Calculated properties

Calculations on an m-Hf0.5Zr0.5O2 (111) slab in vacuum (P21/c, 6 cation layers) (Hf and Zr in alternate planes, bare, doped with 2 La for Hf and 1 O vacancy per 49 Å² cell, dopants in the outermost cation layer) with one-shot HSE06 on r²SCAN+rVV10 orbitals and geometries (remark: the same calculation in r2SCAN+rVV10 missed its lab check) yield a seg. energy w.r.t. mid-film (negative means favorable) of -1.629 eV per La.
With r²SCAN+rVV10, we obtain for a free-standing (111) slab of polar orthorhombic (Pca21) HfO2 with 6 cation layers (polar axis c, with 1 × (OH⁻ added on the positive face and H⁺ added on the negative face), doped with 1 La for Hf and 1 interstitial H per 45 Å² cell, dopants in the outermost cation layer at the polarization's positive face) (remark: this method missed its lab check; includes a lasting rearrangement of the host) a seg. energy w.r.t. mid-film (negative means favorable) of -2.850 eV per La.
With PBEsol on r²SCAN+rVV10 geometries, we obtain for a freestanding (10-10)-oriented film of wurtzite AlN (P63mc, 6 cation layers thick) (3×2 cell, bare, doped with 1 La for Al per 92 Å² cell, dopants in the second cation layer) (remark: the same calculation in r2SCAN+rVV10 missed its lab check) a seg. energy w.r.t. mid-film (negative means favorable) of -0.720 eV per La.
With LDA on r²SCAN+rVV10 geometries, we obtain for free-standing α-Al2O3 in the corundum structure (R-3c, (01-12) slab, thickness = 8 cation layers) (indexed on a 4.8 × 4.8 × 13.0 Å cell, 2×2 cell, bare, doped with 1 La for Al per 97 Å² cell, dopants in the outermost cation layer) (remark: the same calculation in r2SCAN+rVV10 missed its lab check) a seg. energy w.r.t. mid-film (negative means favorable) of -4.314 eV per La.
With r²SCAN on r²SCAN+rVV10 geometries, we obtain for a free-standing (010) slab of polar orthorhombic (Pca21) ZrO2 with 6 cation layers (polar axis c, 2×1 cell, bare, doped with 2 La for Zr and 1 O vacancy per 54 Å² cell, dopants in the outermost cation layer) (remark: the same calculation in r2SCAN+rVV10 missed its lab check; includes a lasting rearrangement of the host; the doped film is only metastable with the dopants in the middle) a seg. energy w.r.t. mid-film (negative means favorable) of -0.575 eV per La.